compound, case, method, remark, result
amorphous Si3N4 surface with 4.3 NH2 nm⁻² and 4.3 NH nm⁻², "reaction [C2H3O2]* + MoO2Cl2 → Cl* + [C2H3O2]MoO2Cl at a full inhibitor layer of acetic acid (bound by AcOH + NH2* → C2H3O2* + NH3; 4.3 per nm²), supercell area of 1.16 nm²", rev-vdW-DF2//r²SCAN+rVV10, "not checked against measurements; from a constrained structure, not a true saddle; its edge-sharing tetrahedra may be unusually reactive; one patch of a glass that a learned potential made; the slab has a lower form", transition-state energy (relative to the separated reactants) 1.06 eV; activation barrier (from the adsorbed state) 1.84 eV
La-doped tetragonal (P42/nmc) ZrO2 with La on 6.25% of cation sites and compensating vacancies on 1.56% of O sites, "epitaxial constraint: polar phase (111), biaxial strain 0%, orientation of lowest energy for this phase, 1 SQS, Zr30La2O63", r2SCAN, not checked against measurements, mean optical permittivity 5.00
"NMe3 adsorbed on fluorinated α-Al2O3(0001), with 15.3 bridging F per nm²", "undissociated, 0.73 molecules/nm²", rev-vdW-DF2//r²SCAN+rVV10, not checked against measurements, adsorption energy (negative if bound) -0.37 eV
NH2 on NH-precovered Ir(111) (3.9 NH/nm²), A = 1.03 nm², rev-vdW-DF2, this method missed its lab check on clean surfaces; the layer has a lower arrangement that the search missed; the search may have missed a lower arrangement of the layer, formation energy (against NH3(g) and H2(g)) -0.08 eV; change in adsorption energy from the clean surface (positive if weaker) 0.42 eV